DFT results

- TaNbCu2Al2 (space group Amm2): DFT-r2SCAN R(450 nm) 51 %, R(550 nm) 55 %, R(633 nm) 58 %, R(650 nm) 59 %
- ZrTiN2 (space group I41/amd): DFT-r2SCAN R(450 nm) 33 %, R(550 nm) 64 %, R(633 nm) 86 %, R(650 nm) 88 %
- Ba3Ga2Sn4 (space group C2/m): DFT-r2SCAN R(450 nm) 46 %, R(550 nm) 43 %, R(633 nm) 43 %, R(650 nm) 43 %
- V (space group Fddd): DFT-r2SCAN R(450 nm) 59 %, R(550 nm) 59 %, R(633 nm) 61 %, R(650 nm) 62 %
- VRh4Pt3 (space group I4/mmm): DFT-r2SCAN R(450 nm) 74 %, R(550 nm) 75 %, R(633 nm) 77 %, R(650 nm) 77 %
- Y2CoIrB2N2 (space group P-4m2): DFT-r2SCAN R(450 nm) 34 %, R(550 nm) 36 %, R(633 nm) 41 %, R(650 nm) 41 %
- Ca3La2Rh2 (space group C2/m): DFT-r2SCAN R(450 nm) 45 %, R(550 nm) 51 %, R(633 nm) 52 %, R(650 nm) 52 %
- MgTa2Pd9 (space group I4/mmm): DFT-r2SCAN R(450 nm) 56 %, R(550 nm) 60 %, R(633 nm) 57 %, R(650 nm) 57 %
- NbVPd (space group P-1): DFT-r2SCAN R(450 nm) 58 %, R(550 nm) 63 %, R(633 nm) 62 %, R(650 nm) 63 %
- Te (space group C2/m): r2SCAN+rVV10 R(450 nm) 92 %, R(550 nm) 92 %, R(633 nm) 92 %, R(650 nm) 92 %
- Zr4NiRu (space group I422): DFT-r2SCAN R(450 nm) 55 %, R(550 nm) 58 %, R(633 nm) 57 %, R(650 nm) 57 %
- ScAl2Ge2 (space group P-3m1): DFT-r2SCAN R(450 nm) 48 %, R(550 nm) 48 %, R(633 nm) 50 %, R(650 nm) 50 %
- Zr3S (space group I-4): DFT-r2SCAN R(450 nm) 55 %, R(550 nm) 57 %, R(633 nm) 58 %, R(650 nm) 58 %
- Pd3Pt2In (space group P21/m): DFT-r2SCAN R(450 nm) 59 %, R(550 nm) 65 %, R(633 nm) 67 %, R(650 nm) 67 %
- Ba2NiSi3 (space group Fmmm): DFT-r2SCAN R(450 nm) 38 %, R(550 nm) 31 %, R(633 nm) 34 %, R(650 nm) 35 %
- ZrTiAsP (space group P63mc): DFT-r2SCAN R(450 nm) 45 %, R(550 nm) 49 %, R(633 nm) 50 %, R(650 nm) 51 %
- CuAuZn2 (space group I-4m2): DFT-r2SCAN R(450 nm) 63 %, R(550 nm) 71 %, R(633 nm) 74 %, R(650 nm) 73 %
- La2MgPd3Ge4 (space group P-4m2): DFT-r2SCAN R(450 nm) 42 %, R(550 nm) 45 %, R(633 nm) 48 %, R(650 nm) 48 %
- Sc4Pt2Ag (space group R-3m): DFT-r2SCAN R(450 nm) 34 %, R(550 nm) 36 %, R(633 nm) 50 %, R(650 nm) 52 %
- Sr3Ir3Ga8 (space group Immm): DFT-r2SCAN R(450 nm) 50 %, R(550 nm) 49 %, R(633 nm) 51 %, R(650 nm) 52 %
- Y3Mg3Pd2Zn (space group P-62m): DFT-r2SCAN R(450 nm) 57 %, R(550 nm) 63 %, R(633 nm) 63 %, R(650 nm) 63 %
- LaRhPdSn2 (space group P21/m): DFT-r2SCAN R(450 nm) 38 %, R(550 nm) 45 %, R(633 nm) 47 %, R(650 nm) 49 %
- EuHg2In (space group Fm-3m): DFT-r2SCAN R(450 nm) 52 %, R(550 nm) 69 %, R(633 nm) 78 %, R(650 nm) 78 %
- Mg8Pt4B (space group Fd-3m): DFT-r2SCAN R(450 nm) 62 %, R(550 nm) 65 %, R(633 nm) 63 %, R(650 nm) 63 %